First-principles data

| Compound | System | Theory | Angle between the new bond and the bond to the leaving group [degrees] |
|---|---|---|---|
| third intermediate in the aqueous cleavage of the Si-N bond of Si(NHSiH3)(NH2)2-NH2 (a cluster model of silicon nitride) by acid hydrolysis with H3O⁺ | 3 further explicit waters, etchant at 1 mol/L, associative path; at this point: adduct | B3LYP-D4/C-PCM | 176 |
| the first intermediate in the aqueous cleavage of the Ti-O bond of Ti(OH)3-OSi(OH)3 (a cluster model of a silicate of Ti) by HF with H3O⁺ | 3 further explicit waters, etchant at 1 mol/L, its parts already together, a path on which the metal first binds the new group; at this point: with the bond whole and a new group other than water on the metal | B3LYP-D4/C-PCM | 101 |